First-principles data

- CsAcCdTe3 (Cmcm): r2SCAN+rVV10 EFG tensor eigenvalue V_zz for Ac 8.22 ×10²¹ V/m², quadrupole asymmetry parameter for actinium 0.26
- NpAgLiCl₆ (P3̄1c): r2SCAN+U EFG tensor eigenvalue V_zz for Cl 5.98 ×10²¹ V/m², quadrupole asymmetry parameter for chlorine 0.94, absolute value of eQV_zz/h at the chlorine nucleus 11.8 MHz, frequency of the uppermost Cl NQR line 6.73 MHz
- Yb2RhIrO6 (C2/m): r²SCAN EFG tensor eigenvalue V_zz for Rh -9.87 ×10²¹ V/m², quadrupole asymmetry parameter for rhodium 0.45
- BaMg3(P2O7)2 (P21/c): r²SCAN EFG tensor eigenvalue V_zz for Ba 6.57 ×10²¹ V/m², quadrupole asymmetry parameter for barium 0.95, absolute value of eQV_zz/h at the barium nucleus 37.5 MHz, frequency of the uppermost Ba NQR line 21.4 MHz
- RuCrV₂ (P4/mmm): r²SCAN EFG tensor eigenvalue V_zz for V 0.18 ×10²¹ V/m², quadrupole asymmetry parameter for vanadium 0.17, absolute value of eQV_zz/h at the vanadium nucleus 0.230 MHz, frequency of the uppermost V NQR line 0.049 MHz, EFG tensor eigenvalue V_zz for Cr -1.59 ×10²¹ V/m², quadrupole asymmetry parameter for chromium 0.00
- SnAuNb₃ (P2₁/m): r²SCAN EFG tensor eigenvalue V_zz for Sn -14.2 ×10²¹ V/m², quadrupole asymmetry parameter for tin 0.96
- SnRh₄Ba₂Sb₃ (P4̄m2): r²SCAN EFG tensor eigenvalue V_zz for Ba 2.29 ×10²¹ V/m², quadrupole asymmetry parameter for barium 0.44, absolute value of eQV_zz/h at the barium nucleus 13.0 MHz, frequency of the uppermost Ba NQR line 6.73 MHz, EFG tensor eigenvalue V_zz for Sn -13.8 ×10²¹ V/m², quadrupole asymmetry parameter for tin 0.00
- UPb₂CaO₆ (P2₁/c): r²SCAN EFG tensor eigenvalue V_zz for U -29.2 ×10²¹ V/m², quadrupole asymmetry parameter for uranium 0.13
- BiSr₃Te₄ (I4/mmm): r2SCAN+rVV10 EFG tensor eigenvalue V_zz for Bi 89.4 ×10²¹ V/m², quadrupole asymmetry parameter for bismuth 0.00, absolute value of eQV_zz/h at the bismuth nucleus 913 MHz, frequency of the uppermost Bi NQR line 152 MHz
- NaCm3SiS7 (P63): r²SCAN EFG tensor eigenvalue V_zz for Na 0.47 ×10²¹ V/m², quadrupole asymmetry parameter for sodium 0.00, absolute value of eQV_zz/h at the sodium nucleus 1.19 MHz, frequency of the uppermost Na NQR line 0.593 MHz, EFG tensor eigenvalue V_zz for Si -0.98 ×10²¹ V/m², quadrupole asymmetry parameter for silicon 0.00
- RhAg₂F₆ (P2₁/c): r²SCAN EFG tensor eigenvalue V_zz for Ag 2.87 ×10²¹ V/m², quadrupole asymmetry parameter for silver 0.44, EFG tensor eigenvalue V_zz for Rh -9.71 ×10²¹ V/m², quadrupole asymmetry parameter for rhodium 0.54
- ErPSe₄ (P1̄): r2SCAN+rVV10 EFG tensor eigenvalue V_zz for P -1.52 ×10²¹ V/m², quadrupole asymmetry parameter for phosphorus 0.41